Computed values

Formula; Case; Method; Remark; Result
reaction Mo((CH3)3CN)2(N(CH3)2)2* → Mo((CH3)3CN)2(CH3NCH2)(N(CH3)2)* + H* on Mo(111); -; r2SCAN+rVV10//rev-vdW-DF2; this method puts whole depositions too far uphill; reaction energy (each species adsorbed separately) -0.90 eV
a-Si₃N₄ surface bearing 4.3 NH₂ groups and 4.3 NH groups per nm²; "reaction [CHO2]* + Ru(EtCp)2 → EtCp* + [CHO2]Ru(EtCp) (Ru(EtCp)2 = bis(ethylcyclopentadienyl)ruthenium) at a full inhibitor layer of HCOOH (bound by HCOOH + NH2* → CHO2* + NH3; 4.3 per nm²), 1.16 nm² cell"; rev-vdW-DF2//r2SCAN+rVV10; "not checked against measurements; its edge-sharing tetrahedra may be unusually reactive; one patch of a glass that a learned potential made; the slab has a lower form"; "reaction energy (from the separated reactants to the adsorbed products) 2.13 eV; reaction energy (from the separated reactants to the separated products) 3.08 eV"
bare W(110); "reaction [S]* + HfCl4 → Cl* + [S]HfCl3* at a full inhibitor layer of butanethiol (bound by BuSH → C4H9* + S* + ½ H2; 2.7 per nm²), 1.48 nm² cell"; optB88-vdW//r2SCAN+rVV10; not checked against measurements; "reaction energy (from the separated reactants to the adsorbed products) -0.71 eV; reaction energy (from the separated reactants to the separated products) 3.82 eV"
HCOOH* → HCOO* + H* on Ru(0001); -; rev-vdW-DF2; not checked against measurements; reaction energy (each species adsorbed separately) -1.07 eV
the reaction Mo(N(CH3)2)* → Mo(CH3NCH2)* + H* on Si-terminated Mo5Si3(110); -; RPBE//rev-vdW-DF2; this method puts whole depositions too far uphill; reaction energy (each species adsorbed separately) 0.66 eV
otherwise hydrogen-terminated Si(110) surface; "reaction BH2* + H* → BH* + H2(g) (elimination from an adsorbed fragment; the group's H leaves with the other site's H, and its B atom bonds to that site) at two bonded surface atoms (Si-BH2 and Si-H), 1.25 nm² cell"; RPBE//r2SCAN+rVV10; not checked against measurements; "reaction energy (to the separated products) 1.61 eV; reaction energy (to the adsorbed products, before desorption) 1.62 eV; desorption energy of the gaseous product -0.01 eV"
the reaction Ta(CH3)(NH3)Cl2* → Ta(NH3)Cl2* + CH3* on N-terminated ε-TaN(10-11); -; r2SCAN+rVV10//rev-vdW-DF2; this method puts whole depositions too far uphill; reaction energy (each species adsorbed separately) -0.48 eV
amorphous Ta₂O₅ surface bearing 4.7 OH groups per nm²; "reaction [C2H3O2]* + MoO2Cl2 → Cl* + [C2H3O2]MoO2Cl* at a full inhibitor layer of acetic acid (bound by AcOH + OH* → C2H3O2* + H2O; 3.9 per nm²), 1.27 nm² cell"; rev-vdW-DF2//r2SCAN+rVV10; "not checked against measurements; in the adsorbed product the ligand only bridges to the surface; one patch of a glass that a learned potential made; the reference layer relaxed to a lower form; the slab has a lower form"; reaction energy (from the separated reactants to the adsorbed products) -0.50 eV
hydroxylated α-cristobalite SiO₂(101) with 4.9 single silanols per nm²; "reaction O-GaMe2* → O-Ga(CH2)* + CH4 (hydrogen transfer between ligands; following O-H* + GaMe3 → O-GaMe2* + CH4; the grafted Ga is bonded to one O and one OH of the surface), 1.63 nm² cell"; HSE06-D3(BJ)//r2SCAN+rVV10; "not checked against measurements; other bonds change too"; "reaction energy (to the separated products) -0.26 eV; reaction energy (to the adsorbed products, before desorption) -0.43 eV; desorption energy of the gaseous product 0.16 eV"
the reaction TiI3* → TiI2* + I* on Si/Ti-terminated Ti5Si3(0001); -; RPBE//rev-vdW-DF2; "this method puts whole depositions too far uphill; its magnetic state may differ from rev-vdW-DF2's; the program warned about an electronic state"; reaction energy (each species adsorbed separately) -0.50 eV
the reaction NH3* + Br* → NH2* + HBr* on Si-terminated TiSi(210) (axes b < c < a); -; r2SCAN+rVV10//rev-vdW-DF2; not checked against measurements; reaction energy (each species adsorbed separately) 1.58 eV
the reaction SiH3OC(CF3)(CHC(CF3)(O))* → SiH2OC(CF3)(CHC(CF3)(O))* + H* on Rh(211); -; r2SCAN+rVV10//rev-vdW-DF2; "not checked against measurements; the slab's lower magnetic state isn't used"; reaction energy (each species adsorbed separately) -1.90 eV